optB88-vdW gives Ni$_2$CdZn$_2$Se$_5$ (#119) a density of states N(E) averaged over approximately E$_F$ ± 0.2 eV of 0.587 states/eV per atom.
MS1 predicts that Ca$_5$B$_3$O$_9$F (#8) has a CBM effective mass of 0.58 mₑ.
EV93 predicts that Ti10Mn8FeMo (I4/mmm) has a density of states N(E) averaged over approximately E$_F$ ± 0.4 eV of 1.296 states/eV per atom.
HSE06 gives Cu4BeZnGe2Se6Te2 (Pm) (-0.8% biaxial strain in the (001) plane) a computed electronic band gap of 0.5 eV.
rev-vdW-DF2 predicts that demicheleite-(Cl) (BiSCl) (#62) has a computed electronic band gap of 1.7 eV. In the lab, BiSCl (Pnma) shows a band gap of 1.89 eV (SbSI type).
SevenNet-l3i5 (machine-learned potential) gives Na$_2$BeSnP$_2$ (#156) a B$_0$ of 42 GPa.
HISS gives HfFe$_2$ (#227) (in the unit cell of HfMo$_2$) a computed electronic band gap of 0.0 eV.
rev-vdW-DF2 gives SnZnSe$_2$ (#156) (remark: doubtful: the gap is so narrow that the bands may be inverted) a CBM effective mass of 0.07 mₑ.